First-principles data

r2SCAN with HSE06 band edges gives LaSe/3C-SiC(110) (remark: this method failed its lab check) a Schottky barrier to the conduction band of 0.60 eV and a Schottky barrier to the valence band of 1.62 eV.